According to G0W0@r2SCAN + r2SCAN+rVV10 relaxation energies, the Re_W defect in 2H-tungsten(IV) selenide (P63/mmc, hexagonal) (remark: spin-orbit coupling matters here, and is left out; less sure for a partly filled d or f shell; not converged with the cell's size; not checked against measurements) has a transition level above valence band (+1/0) of 1.04 eV.
According to DFT-r2SCAN, interstitial H in amorphous In-Ga oxide (In:Ga = 3:1) (mean over samples) (remark: a learned potential made the glass; not checked against measurements; the RPA puts such levels lower in energy) has a transition level below conduction band (+1/-1, between each charge's most stable site, counting only the hydride at -1) of -1.35 eV.
According to ωB97M-V//r2SCAN+rVV10, COS/α-cristobalite SiO2(101), single-silanol density 4.9 nm⁻² (0.61 intact molecules per nm²) (remark: the same calculation in r2SCAN+rVV10 missed its lab check) has an adsorption energy (negative if bound) of -0.32 eV.
According to CCSD(T)//ωB97X-D3(BJ), the gas-phase DEA reaction InCl(NH3) + e⁻ → In(NH3) + Cl⁻ (remark: not checked against measurements) has a thermochemical threshold energy at 0 K of 1.01 eV.
At the LAK on r2SCAN geometries level, an In atom (neighbours O at 2.09, 2.10, 2.12, 2.14 and 2.18 Å; nearest metal Zn at 2.94 Å; 5.31 Å from the defect) at an O vacancy holding one H (charge 0; as H on metal; the missing O was bonded to 3 In and 1 Zn; nearest metals In at 1.8 Å, Zn at 2.2 Å, In at 2.5 Å, In at 2.7 Å and In at 2.8 Å) in a-InGaZnO4 (low density, 5.53 g/cc) (remark: not checked against measurements; a learned potential made the glass; it may ionize in a larger cell; the isotropic part lacks core polarization; this form is never the stable one in HSE06) shows an isotropic ¹¹⁵In hyperfine coupling of 126 MHz, a principal ¹¹⁵In hyperfine value (smallest in size) of 122 MHz, a principal ¹¹⁵In hyperfine value (middle in size) of 122 MHz and a principal ¹¹⁵In hyperfine value (largest in size) of 135 MHz.
According to r2SCAN-D4/SMD//B3LYP-D4 with no outer waters and a literature proton hydration energy, the loss of H⁺ from [TiO(H2O)5]²⁺ to form [Ti(OH)3(H2O)3]⁺ in aqueous solution (remark: the same calculation in ωB97M-V/SMD missed its lab check; the method's mean absolute error on like measurements is 4.0 log units) has a pKa at 25 °C of -6.2.
At the DFT-HSE06 level, interstitial C in diamond cubic Si (Fd-3m) (charge -1, spin 1/2, about Cs symmetry) shows a net spin on all the C atoms of 0.01 electrons and a net spin on all the Si atoms of 0.98 electrons.
According to B2GP-PLYP-D3(BJ)//ωB97X-D3(BJ), NiCl(NH2)(g) dissociating to NiCl(g) and NH2(g) (remark: not checked against measurements; spin-contaminated; an electronic state is unsure) has a bond dissociation energy at 0 K of 3.61 eV.
According to RPBE//rev-vdW-DF2, surface-bound Ir(c-C(CH2)CHCHCHCH) on Ir (111) (remark: the same calculation in rev-vdW-DF2 missed its lab check) has a formation energy (against Ir(s), CH4(g) and H2(g)) of 7.58 eV.
According to DFT-r2SCAN, Zn on In's site in InAl7N8 (Cm) (an ordered alloy) has a Bader charge of the Zn atom (defect charge -1) of 1.08 e.
According to ωB97M-V//ωB97X-D3(BJ), the gas-phase dissociative ionization e⁻ + ZnH(tBu) → Zn(tBu) + H⁺ + 2 e⁻ (remark: not checked against measurements) has a thermochemical threshold energy at 0 K of 16.67 eV.
At the DFT-HSE06 level, nitrogen incorporated in place of oxygen in an amorphous Ga-Zn-O network (Ga-to-Zn ratio of 1 to 1) (O site originally coordinated by Ga (1.80 Å) and two Zn (1.85 and 1.96 Å)) (remark: a learned potential made the glass; not checked against measurements, and a related check on crystals missed; a single hole may be bound too weakly; one site in one model) shows a transition level below conduction band (+1/0) of 1.49 eV, a transition level below conduction band (0/-1) of 1.03 eV, a transition level above valence band (+1/0) of 1.60 eV and a transition level above valence band (0/-1) of 2.06 eV.
At the DFT-r2SCAN level, a Zn atom (bonded to 4 O; 2.79 Å from the defect) at interstitial H (charge -1; as a hydroxyl; nearest metals Zn at 2.4 Å, Zn at 2.5 Å, Zn at 2.6 Å, Zn at 2.8 Å and Ga at 2.8 Å) in amorphous Ga-Zn oxide (Ga:Zn = 2:1) (remark: not checked against measurements; a learned potential made the glass; metals trap two of the electrons, and in HSE06 such forms are almost never as stable as charge +1; includes a lasting rearrangement of the glass; without the cell's charged background, about 0.2 eV higher per unit of positive charge; with the core hole its sign may differ) shows an initial-state Zn 1s binding-energy shift (relative to its element's mean in the defect-free film) of -0.20 eV and an initial-state Zn 1s binding-energy shift (relative to the same atom without the defect) of 0.04 eV.
According to DFT-r2SCAN, an O atom (bonded to 2 In and 1 Ga; 3.03 Å from the defect) at an O vacancy (charge +2; the missing O was bonded to 1 In, 1 Ga and 1 Zn; nearest metals Zn at 2.2 Å, In at 2.2 Å, Ga at 2.3 Å, Zn at 3.3 Å and In at 3.4 Å) in amorphous In-Ga-Zn oxide (In:Ga:Zn = 4:2:3) (remark: not checked against measurements; a learned potential made the glass; without the cell's charged background, about 0.2 eV higher per unit of positive charge; with the core hole its sign may differ) has an initial-state O 1s binding-energy shift (relative to its element's mean in the defect-free film) of -0.24 eV and an initial-state O 1s binding-energy shift (relative to the same atom without the defect) of -0.36 eV.
According to B2GP-PLYP-D3(BJ)//ωB97X-D3(BJ), gaseous NiO⁻ (quartet, anion of: nickel monoxide) (remark: the doublet is spin-contaminated, so the true gap may differ much; a ground state's spin is unsure) has an electronic energy of the doublet relative to the quartet of 0.35 eV.
At the r2SCAN + Boltzmann transport with a constant relaxation time level, rock-salt NbC (Fm-3m) (r2SCAN structure) (remark: this method missed its lab check on Hall coefficients for a constant mean free path) shows an ordinary weak-field Hall coefficient at 295 K (negative if electron-like) of -0.925 ×10⁻¹⁰ m³/C.